| crystal | space group | case | method | near-Fermi-level density of states (DOS, window half-width ≈ 0.4 eV) [states/eV per atom] | spin polarization P close to the Fermi level [%] | cell spin magnetic moment [Bohr magnetons] | largest atomic spin magnetic moment [Bohr magnetons] |
|---|---|---|---|---|---|---|---|
| FePt2Ni | P4/mmm, no. 123 | cadmium incorporated on the nickel sublattice, 25% Cd | LAK | 0.564 | -59.28 | 19.78 | 3.507 |